We ran r²SCAN on Pb3MgGeTe5 in R3m and found that its ρ_calc is 7.159 g cm⁻³, its ⟨dNN⟩ is 3.111 angstrom, its unit-cell parameter a is 4.448 angstrom, its unit-cell parameter c is 55.10 angstrom and its mean distance between the germanium site and the 6 closest atoms is 3.037 angstrom. When MnInNO in Pmc21 is calculated with r²SCAN (remark: not the ground state), the ρ_calc is 5.716 g cm⁻³, the ⟨dNN⟩ is 2.083 angstrom, the unit-cell parameter a is 3.466 angstrom, the unit-cell parameter b is 5.981 angstrom, the unit-cell parameter c is 5.599 angstrom and the mean distance between the manganese site and the 4 closest atoms is 2.084 angstrom. We ran r²SCAN on KRbLi2S2 in P4mm and found that its ρ_calc is 2.482 g cm⁻³, its ⟨dNN⟩ is 2.769 angstrom, its unit-cell parameter a is 4.357 angstrom, its unit-cell parameter c is 7.141 angstrom and its mean distance between the rubidium site and the 14 closest atoms is 3.498 angstrom. When Li2BaMg2Ga2 in R-3m is calculated with GGA-PBEsol, the ρ_calc is 3.415 g cm⁻³, the ⟨dNN⟩ is 2.864 angstrom, the unit-cell parameter a is 4.638 angstrom, the unit-cell parameter c is 26.56 angstrom and the mean distance between the gallium site and the 7 closest atoms is 2.844 angstrom. When Sc6BCSn2 in Fm-3m is calculated with r²SCAN, the ρ_calc is 4.550 g cm⁻³, the ⟨dNN⟩ is 2.470 angstrom, the unit-cell parameter a is 9.180 angstrom, the mean bond length at the B site for 6-fold coordination is 2.320 angstrom and the mean bond length at the C site for 6-fold coordination is 2.270 angstrom. We ran r²SCAN+D3(BJ) on Bi3AsS6 in R3m and found that its ρ_calc is 6.043 g cm⁻³, its ⟨dNN⟩ is 2.707 angstrom, its unit-cell parameter a is 3.911 angstrom, its unit-cell parameter c is 55.65 angstrom and its first-shell ⟨d⟩ at the S site is 2.787 angstrom. Experimentally, VH (phase not stated) has a density of 5.4 g/cm³. We ran r²SCAN on VH in Cccm and found that its ρ_calc is 5.495 g cm⁻³, its ⟨dNN⟩ is 1.761 angstrom, its unit-cell parameter a is 3.177 angstrom, its unit-cell parameter b is 4.404 angstrom, its unit-cell parameter c is 4.489 angstrom and its mean distance between the vanadium site and the 4 closest atoms is 1.761 angstrom. We ran r²SCAN on Ga3AlN2Sb2 in R3m and found that its ρ_calc is 5.776 g cm⁻³, its ⟨dNN⟩ is 2.253 angstrom, its unit-cell parameter a is 3.156 angstrom, its unit-cell parameter c is 50.74 angstrom and its mean distance between the nitrogen site and the 4 closest atoms is 1.939 angstrom. We ran r²SCAN on Ca2ZnNiRu in Cm and found that its ρ_calc is 5.117 g cm⁻³, its ⟨dNN⟩ is 2.695 angstrom, its mean bond length at the Ni site for 10-fold coordination is 2.843 angstrom and its mean bond length at the Ru site for 10-fold coordination is 2.841 angstrom. When YGaO3 in Pcca is calculated with r²SCAN, the ρ_calc is 5.436 g cm⁻³, the ⟨dNN⟩ is 1.906 angstrom, the unit-cell parameter a is 5.454 angstrom, the unit-cell parameter b is 5.184 angstrom, the unit-cell parameter c is 8.928 angstrom and the mean distance between the yttrium site and the 4 closest atoms is 2.245 angstrom. We ran r²SCAN on Ti6AgSn2 in P-62m and found that its ρ_calc is 6.354 g cm⁻³, its ⟨dNN⟩ is 2.741 angstrom, its unit-cell parameter a is 7.569 angstrom, its unit-cell parameter c is 3.332 angstrom and its mean distance between the silver site and the 6 closest atoms is 2.616 angstrom. We ran r²SCAN on MgB2C2 in I4/mcm and found that its ρ_calc is 2.557 g cm⁻³, its ⟨dNN⟩ is 1.717 angstrom, its unit-cell parameter a is 5.265 angstrom, its unit-cell parameter c is 6.554 angstrom and its mean distance between the magnesium site and the 16 closest atoms is 2.593 angstrom. We ran r²SCAN on W5Mo in P4/mmm and found that its ρ_calc is 17.71 g cm⁻³, its ⟨dNN⟩ is 2.741 angstrom, its unit-cell parameter a is 3.166 angstrom, its unit-cell parameter c is 9.499 angstrom and its first-shell ⟨d⟩ at the W site is 2.840 angstrom. We ran r²SCAN on W3Mn in Cmmm and found that its ρ_calc is 16.63 g cm⁻³, its ⟨dNN⟩ is 2.647 angstrom, its unit-cell parameter a is 3.168 angstrom, its unit-cell parameter b is 4.403 angstrom, its unit-cell parameter c is 8.682 angstrom and its mean distance between the manganese site and the 14 closest atoms is 2.846 angstrom. We ran GGA-PBEsol on HfNb in Cmmm and found that its ρ_calc is 11.76 g cm⁻³, its ⟨dNN⟩ is 2.909 angstrom, its unit-cell parameter a is 3.354 angstrom, its unit-cell parameter b is 4.809 angstrom, its unit-cell parameter c is 4.753 angstrom and its mean distance between the hafnium site and the 8 closest atoms is 2.920 angstrom. We ran r²SCAN on TiPH in F-43m and found that its ρ_calc is 3.120 g cm⁻³, its ⟨dNN⟩ is 2.399 angstrom, its unit-cell parameter a is 5.539 angstrom and its mean distance between the phosphorus site and the 4 closest atoms is 2.399 angstrom.